Computed values

When MgGeO3 ilmenite (+3% biaxial strain parallel to (10-10)) is calculated with OFR2, the strain energy Es is 17.21 meV/atom and the avg. in-plane stress (+ = tension) is 9.406 GPa.
We ran MS2 on SnSi6C (P-42m) (-1.2% biaxial strain parallel to (001)) and found that its strain energy Es is 3.484 meV/atom and its avg. in-plane stress (+ = tension) is -2.460 GPa.
We ran PET-OMat-S (machine-learned potential) on Pt3Mo (Pmmn) (-1.6% biaxial strain parallel to (100)) and found that its strain energy Es is 12.28 meV/atom and its avg. in-plane stress (+ = tension) is -8.398 GPa.
When Cd2Zn4S3Se3 (P3m1) (+0.5% biaxial strain in the (10-10) plane) is calculated with PET-OMAD-S (machine-learned potential), the strain energy Es is 0.363 meV/atom and the avg. in-plane stress (+ = tension) is 0.524 GPa.
We ran PET-OMat-S (machine-learned potential) on Si2GeSn (P3m1) (-1% biaxial strain parallel to (10-10)) and found that its strain energy Es is 2.165 meV/atom and its avg. in-plane stress (+ = tension) is -1.369 GPa.
When Ra2SrCaBr8 (C2/m) (+3% uniaxial strain along [010]) is calculated with MS-PBEl, the strain energy Es is 1.046 meV/atom and the uniaxial tensile stress (negative in compression) is 0.354 GPa.
We ran DFT-r2SCAN on AlB2PAs2 (Imm2) (-2% uniaxial strain along [010]) and found that its strain energy Es is 4.747 meV/atom and its uniaxial tensile stress (negative in compression) is -4.812 GPa.
When Al6PAs2Sb3 (P3m1) (-0.75% biaxial strain in the (0001) plane) is calculated with SCAN+rVV10, the strain energy Es is 1.402 meV/atom and the avg. in-plane stress (+ = tension) is -1.154 GPa.
When BN (P-6m2) (under uniaxial strain of -4.5% in the [1-100] direction, other dimensions fixed) is calculated with GFN1-xTB (tight binding), the strain energy Es is 52.89 meV/atom and the uniaxial tensile stress (negative in compression) is -42.27 GPa.
We ran DFT-PBEsol on BeRbCl3 (Cmc21) (+1.6% uniaxial deformation along [001]) and found that its strain energy Es is 0.657 meV/atom and its uniaxial tensile stress (negative in compression) is 0.483 GPa.
We ran DFT-r2SCAN on Ga3Al2PAs4 (R3m) (-1.6% uniaxial strain along [11-20]) and found that its strain energy Es is 2.296 meV/atom and its uniaxial tensile stress (negative in compression) is -2.080 GPa.
We ran DFT-r2SCAN on AgCuCdSiSe4 (I-4) (+2.4% uniaxial strain along [110]) and found that its strain energy Es is 2.458 meV/atom and its uniaxial tensile stress (negative in compression) is 1.371 GPa.